First-principles data

* reactant complex of the gas-phase ligand exchange Nb(N(CH3)2)5 + AlH(CH3)2 → NbH(N(CH3)2)4 + Al(N(CH3)2)(CH3)2, multiplicity = 1: ωB97X-D3(BJ) niobium–nitrogen distance for the bond that the reaction cleaves 2.33 angstrom, Mayer bond order of the Nb–N bond broken in the reaction 0.40, aluminum–hydrogen distance for the bond that the reaction cleaves 1.61 angstrom, Mayer bond order of the Al–H bond broken in the reaction 0.94, Nb–H separation for the bond created by the reaction 3.79 angstrom, Nb-H MBO (bond formed on reaction) 0.00
* gas-phase Nb(N(CH3)2)5 + H2O2 → Nb(N(CH3)2)4(OOH) + HN(CH3)2: ωB97X-D3(BJ) length of the reacting Nb–N bond in the first reactant 2.03 angstrom, Mayer bond order of the reacting Nb-N bond in the first reactant 0.93, Nb Hirshfeld charge (first reactant) 0.85 e, length of the reacting H–O bond in the second reactant 0.97 angstrom, second-reactant Mayer bond order for the H–O bond that undergoes reaction 0.98
* transition state of the gas-phase protolysis Nb((CH3)3CN)(N(CH3)2)3 + H2O2 → Nb((CH3)3CN)(N(CH3)2)2(OOH) + HN(CH3)2, on the S = 0 spin surface: ωB97X-D3(BJ) r_Nb–N (breaking bond) 2.17 angstrom, Mayer bond order of the breaking Nb–N bond 0.61, r_H–O (breaking bond) 1.26 angstrom, Mayer bond order of the breaking H–O bond 0.50, Nb-O distance (forming bond) 2.42 angstrom, Mayer bond order between the bond-forming Nb and O atoms 0.36
* product complex of the gas-phase protolysis Nb(N(CH3)2)5 + CH3CH(CH3)OH → Nb(CH3CH(CH3)O)(N(CH3)2)4 + HN(CH3)2, multiplicity = 1: ωB97X-D3(BJ) niobium–nitrogen distance for the bond that the reaction cleaves 2.49 angstrom, Mayer bond order of the Nb–N bond broken in the reaction 0.30, hydrogen–oxygen distance for the bond that the reaction cleaves 2.19 angstrom, Mayer bond order of the H–O bond broken in the reaction 0.00, Nb–O separation for the bond created by the reaction 1.98 angstrom, Nb-O MBO (bond formed on reaction) 0.83